First-principles data

Q: What does HSE06 hybrid DFT give for a neutral vacant cesium site (Va(Cs)) (site 1 of 2) in Cs2BaThS4 (No. 10) (32-atom cell)?
A: The theoretical widest gap near the Fermi level is 3.173 eV, the theoretical gap between filled and empty levels is 0.000 eV and the largest spin moment on one atom is 0.066 μB.

Task: estimate the r2SCAN meta-GGA result for Hf2NbC3 (No. 164).
Answer: lattice constant a 3.236 Å and lattice constant c 7.940 Å

Task: estimate the r2SCAN meta-GGA result for a neutral Sb vacancy (next to 10 Ti) in Ti10AuSb5 (C2) (32-atom cell).
Answer: mean outward shift of the defect site's first shell of neighbours -0.113 Å and largest shift of a host atom 0.356 Å

Q: What does r2SCAN meta-GGA give for the (001) monoclinic ZrO2 surface (10.4 Å film) (remark: doubtful: it includes the strain energy of another functional's geometry)?
A: The surface energy is 1.55 J/m2.
When ZrO2 (monoclinic, P21/c) is measured, the mean surface energy is 3.4 J/m² (surface enthalpy, anhydrous surface, averaged over facets, calorimetry on nanoparticles).

Q: What does DFT (PBEsol) give for the (010) surface of Y2ScAu (Imm2) (12.7 Å film)?
A: The density of states within about 0.2 eV of the Fermi level is 1.481 states/eV per atom.

Task: estimate the r²SCAN+rVV10 result for the (010) surface of Zr2CrN3 (Immm) (9.0 Å film) (remark: doubtful).
Answer: spin polarisation near the Fermi level -10.01 %

Q: What does r2SCAN meta-GGA give for the (100) Ti6MoCu surface (No. 139) (6.4 Å film)?
A: The density of states within about 0.2 eV of the Fermi level is 1.128 states/eV per atom.

Task: estimate the MS0 result for a neutral native gallium interstitial (Ga(i)) in Sc5Ga2Si (No. 69) (32-atom cell, from the pure elements) (remark: doubtful: it includes the strain energy of another functional's geometry).
Answer: formation energy 1.02 eV

Q: What does r²SCAN+SOC give for a neutral vacant aluminum site (Va(Al)) (site 2 of 2) in NbPt12Al3 (No. 123) (32-atom cell, from the pure elements) (remark: doubtful: it includes the strain energy of another functional's geometry)?
A: The formation energy is 3.35 eV.

Task: estimate the rev-vdW-DF2 result for N2SI2 (No. 14) (remark: doubtful).
Answer: hole mass (harmonic mean over directions) 1.110 m_e

Task: estimate the r²SCAN+D3(BJ)-ATM+SOC result for KGaH2 (No. 63).
Answer: theoretical band gap 1.46 eV

Task: estimate the HSE06 hybrid DFT result for the (10-10) Y3GeTe2 surface (No. 164) (11.0 Å film).
Answer: work function 3.38 eV

Task: estimate the rSCAN result for ScNi6Si6 (No. 191).
Answer: density of states within about 0.4 eV of the Fermi level 0.466 states/eV per atom

Q: What does HSE06 hybrid DFT give for Li substituting for Mg (8-fold site) in Mg5Au3 (P63/mcm) (1 in 20) (remark: doubtful)?
A: The density of states within about 0.4 eV of the Fermi level is 0.269 states/eV per atom.

Task: estimate the revTPSS result for an iridium-for-germanium substitution (Ir(Ge)) in scheelite HfGeO4 (25% Ir).
Answer: net spin moment of the cell 1 μB and largest spin moment on one atom 0.647 μB

Task: estimate the r2SCAN meta-GGA result for the (10-11) surface of SrO (P63/mmc) (14.9 Å film).
Answer: electron affinity 2.39 eV
In experiments on SrO (Fm-3m), the electron affinity is 1 eV.